B<sub>2</sub>NAs in P-6m2 / GFN1-xTB (tight binding) (remark: doubtful: it relaxed to a cell whose proportions differ from the given one's by over 8%) / lowest optical phonon at the zone centre (negative if imaginary) -428.1 cm⁻¹
ordered Cd<sub>0.25</sub>Zn<sub>0.75</sub>O in Cm / SevenNet-0 (machine-learned potential) / lowest optical phonon at the zone centre (negative if imaginary) 67.31 cm⁻¹
GaSBr, sheet / PET-MAD-S 1.6 (machine-learned potential) / lowest optical phonon at the zone centre (negative if imaginary) 47.04 cm⁻¹
ordered Ta<sub>0.5</sub>Nb<sub>0.5</sub>VO<sub>5</sub> in P4 / PBEsol / lowest optical phonon at the zone centre (negative if imaginary) 21.15 cm⁻¹ / mean electronic relative permittivity 5.614 / long-wavelength refractive index (mean over directions) 2.369
Au<sub>2</sub>O<sub>2</sub>Se in I4/mmm / MACE-MPA-0 (machine-learned potential) / lowest optical phonon at the zone centre (negative if imaginary) -188.6 cm⁻¹
ZrSe2 in P-3m1 / LDA / lowest optical phonon at the zone centre (negative if imaginary) 107.8 cm⁻¹
Sr<sub>2</sub>TiPbO<sub>6</sub> in I4/m / SevenNet-l3i5+D3(BJ) (machine-learned potential) / lowest optical phonon at the zone centre (negative if imaginary) -74.75 cm⁻¹
zinc-blende CuCl in F-43m, +1.5% uniaxial strain along [110] / GFN1-xTB (tight binding) / lowest optical phonon at the zone centre (negative if imaginary) 214.0 cm⁻¹
LiCr<sub>3</sub>O<sub>8</sub> in Pnnm / PBEsol (remark: not the ground state) / lowest optical phonon at the zone centre (negative if imaginary) 108.9 cm⁻¹
SrSc<sub>2</sub>ZrO<sub>6</sub> in R32 / PBEsol / lowest optical phonon at the zone centre (negative if imaginary) -236.3 cm⁻¹
Si-XII, +1% biaxial strain in the (0001) plane / spline MEAM (force field) (remark: doubtful: this method may have relaxed the cell to another structure than the given one) / lowest optical phonon at the zone centre (negative if imaginary) 190.2 cm⁻¹
Cu3Au-type AuAg<sub>3</sub>, on the lattice of MgAg3 / PBE / lowest optical phonon at the zone centre (negative if imaginary) 89.69 cm⁻¹